Computed values

Task: estimate the r2SCAN+rVV10 fit to orders, Monte Carlo result for MnS in P4/nmm.
Answer: Néel temperature from energy mapping 632 K
Experiment gives MnS (α, Fm-3m) a Néel temperature of 160 K (approximate).

Task: estimate the r2SCAN result for PaCu in Pm-3m.
Answer: magnetic moment 0.0 μB/atom

Task: estimate the r2SCAN result for Y3Fe2AlSi2 in Cmcm.
Answer: theoretical density 4.85 g/cm³, energy relative to competing phases 117 meV/atom, cohesive energy per atom 4.81 eV atom⁻¹ and density of states at the Fermi level 0.66 per eV per atom

Q: What does r2SCAN+D4 give for (PCl3)(POCl3) in P-1?
A: The magnetic moment is 0.0 μB/atom.

Task: estimate the PBEsol result for NiNbS2 in P63mc.
Answer: heat of formation -1.0 eV atom⁻¹

Task: estimate the r2SCAN result for Si3B4O12 in Cmc21.
Answer: theoretical bandgap energy 6.8 eV

Q: What does r2SCAN+rVV10 give for Ba2PtI2 in P-3m1 (non-spin-polarized)?
A: The theoretical density is 5.71 g/cm³ and the cohesive energy per atom is 4.12 eV atom⁻¹.

Q: What does r2SCAN give for Hf2SnO6 in P21/c?
A: The theoretical density is 8.65 g/cm³, the energy relative to competing phases is 33 meV/atom and the cohesive energy per atom is 6.79 eV atom⁻¹.

Task: estimate the r2SCAN+rVV10 result for NH4B5O8·4H2O in I-4.
Answer: magnetic moment 0.0 μB/atom

Q: What does PBE give for CoRuF6 in P312?
A: The theoretical density is 3.30 g/cm³ and the cohesive energy per atom is 4.02 eV atom⁻¹.

Q: What does HSE06 give for cubic perovskite KMgBr3?
A: The magnetic moment is 0.0 μB/atom.

Task: estimate the r2SCAN result for Zr3SbH in Pm-3m.
Answer: heat of formation -0.6 eV atom⁻¹